First-principles data

Crystal; Case; Method; Remark; Result
dissociation of adsorbed CH3CH2I into adsorbed C2H5 and I on PF3-precovered Ir(111) (2.9 PF3 per nm²); surface cell area 1.03 nm²; r2SCAN+rVV10//rev-vdW-DF2; the same calculation in rev-vdW-DF2 missed its lab check on clean surfaces' barriers; "activation barrier from the adsorbed reactant 0.61 eV; reverse activation barrier from the separately adsorbed products 2.00 eV; energy of the transition state less that on the clean surface, both relative to the gas 0.40 eV"
elementary step Rh(CH2CHCH)(CO)2* + * → Rh(CO)2* + CH2CHCH* on Rh(100); -; optB88-vdW//rev-vdW-DF2; the same calculation in rev-vdW-DF2 missed its lab check; activation barrier from the adsorbed reactant 0.20 eV